Computed values

cubic CrMn2Si (Fm-3m); BLYP; density of states N(E) averaged over approximately EF ± 0.2 eV: 0.806 states/eV per atom; Fermi velocity averaged over the Fermi surface: 2.256 10⁵ m/s
MnTe (Cmc21), +2.4% biaxial strain in the (100) plane, other dimensions held; optB88-vdW+U+SOC; net spin moment: 0.00 μB per atom
rhombohedral MgZn4SSe4 (R3m), at 3 gigapascals; DFT (r2SCAN); frequency of the lowest Γ-point optical mode (negative values denote imaginary frequencies): 33.24 cm⁻¹; ⟨ε∞⟩: 5.725; zero-frequency electronic refractive index (directional average): 2.393; Δn (ne − no): -0.026
orthorhombic ordered HfTe0.5Se0.5 (Imma); rev-vdW-DF2 (remark: doubtful: it includes the strain energy of another functional's geometry); formation energy referenced to the P4/nmm phases of HfTe and HfSe: 22.75 meV atom⁻¹
cubic lutetium hexaboride (LuB6) (Pm-3m); DFT (LDA); theoretical Eg: 0.00 eV
KRbNaBiF6 (F-43m); N12-SX; theoretical lowest direct bandgap: 6.562 eV; directional harmonic mean hole mass ⟨1/mh*⟩⁻¹: 5.402 m0
Li2Sr2PSb (P-6m2), on the lattice of Li2Sr2PAs; DFT (PBEsol); theoretical Eg: 0.80 eV
tetragonal FeIr3 (P4/mmm); PBEsol+SOC; density of states N(E) averaged over approximately EF ± 0.4 eV: 1.093 states/eV per atom; largest local magnetic moment (spin contribution): 2.245 μB; maximum absolute local orbital moment: 0.104 μB
orthorhombic cadmium metaborate (CdB2O4) (Cccm), uniaxially strained by +0.8% along [100]; PET-OMat-S (machine-learned potential); E(ε) − E(0): 0.828 meV atom⁻¹; σ (uniaxial, tension positive): 3.362 GPa
In2PAs (P3m1), -2.4% biaxial strain in the (0001) plane; DFT (PBEsol) (remark: without LO-TO splitting); top zone-centre optical mode: 330 cm⁻¹
WIr2Cu (I4/mmm); DFT (LDA); density of states N(E) averaged over approximately EF ± 0.2 eV: 0.427 states/eV per atom; Fermi velocity averaged over the Fermi surface: 6.059 10⁵ m/s
monoclinic Mo2SSe2Te (Pm); SevenNet-l3i5+D3(BJ) (machine-learned potential); G_VRH: 19.53 GPa; isotropic Young's modulus in the Voigt–Reuss–Hill (VRH) scheme: 52.26 GPa; VRH Poisson's ratio: 0.338
orthorhombic rubidium bisulfide (RbHS) (Cmcm), ε_biax = +2% in the (001) plane, all other strains zero; DFT (r2SCAN); E(ε) − E(0): 1.846 meV atom⁻¹; avg. in-plane stress (+ = tension): 0.545 GPa
ZrTi5Sn2 (I4/mmm); DFT (r2SCAN); density ρ: 6.319 g/cm³; mean nearest-neighbor separation: 2.956 Å; cell length a: 6.047 Å; lattice parameter c: 8.164 Å; mean interatomic distance between titanium and its 12 nearest neighbouring atoms: 2.978 Å; mean interatomic distance between zirconium and its 12 nearest neighbouring atoms: 2.978 Å
rhombohedral In3GaSe2S2 (R3m), (0001) in-plane biaxial strain of +2%; rVV10; average volume per atom: 28.3 Å³ per atom
CsScS2 (R-3m); DFT (r2SCAN); average volume per atom: 26.0 Å³ per atom
tetragonal YZrGe (P4/nmm); hybrid DFT (HSE06) (remark: without LO-TO splitting); top zone-centre optical mode: 252 cm⁻¹
tetragonal BaCo2Ge2 (I4/mmm); LDA+U; density of states N(E) averaged over approximately EF ± 0.2 eV: 0.385 states/eV per atom
Ta2WMoP4 (P3m1); PET-OMAD-S (machine-learned potential); G_VRH: 115.9 GPa; isotropic Young's modulus in the Voigt–Reuss–Hill (VRH) scheme: 293.9 GPa; elastic constant C11: 284.4 GPa; elastic constant C12: 127.7 GPa; elastic constant C13: 182.3 GPa; elastic constant C33: 407.6 GPa
monoclinic BaAg2SiTe3Se (Cm); r2SCAN0; average volume per atom: 30.8 Å³ per atom
trigonal In2GaN3 (P-3m1); DFT (LDA); electron band mass: 0.23 m0
TaAsO5 (P4/n); r2SCAN+D3(BJ)-ATM; static relative permittivity: 14.7
orthorhombic Sr3PbSe4 (Pmmm); PET-MAD-S 1.6 (machine-learned potential); E_f: -1.97 eV atom⁻¹
tetragonal RbCsCaH4 (I4mm); rev-vdW-DF2; E_f: -0.41 eV atom⁻¹
rhombohedral ordered Cd0.2Zn0.8S (R3m); SevenNet-l3i5 (machine-learned potential); average volume per atom: 21.4 Å³ per atom
rhombohedral In4PBiSb2 (R3m); DFT (PBEsol) (remark: without LO-TO splitting); top zone-centre optical mode: 289 cm⁻¹
orthorhombic Sc2HfO2 (Immm); MACE-MPA-0 (machine-learned potential); G_VRH: 81.85 GPa; isotropic Young's modulus in the Voigt–Reuss–Hill (VRH) scheme: 209.5 GPa; VRH Poisson's ratio: 0.280; polycrystalline longitudinal sound velocity: 6.073 km/s; polycrystalline transverse sound velocity: 3.359 km/s; Debye temperature from elastic wave velocities: 465.1 K
cubic Nb6IrPt (Pm-3); DFT (r2SCAN); density of states N(E) averaged over approximately EF ± 0.4 eV: 0.848 states/eV per atom; Γ-point frequency of the computational cell's topmost phonon branch: 277.4 cm⁻¹; formation energy referenced to the Pm-3n phases of Nb3Pt and Nb3Ir: -2.026 meV atom⁻¹
monoclinic PtS2Cl2 (C2/m), uniaxially strained by +0.8% along [010]; vdW-DF3-opt2; theoretical Eg: 0.76 eV
hexagonal Na2K (P6_3/mmc); PET-OMAD-S (machine-learned potential); elastic constant C44: 1.42 GPa; VRH Poisson's ratio: 0.378; polycrystalline longitudinal sound velocity: 2.876 km/s; polycrystalline transverse sound velocity: 1.274 km/s; Debye temperature from elastic wave velocities: 118.9 K
CdIn2Se2Te2 (C2); DFT (PBEsol); electron band mass: 0.09 m0
trigonal In2Al2PAs3 (P3m1), (10-10) in-plane biaxial strain of -1.2%; DD-RSH-CAM; theoretical lowest direct bandgap: 1.713 eV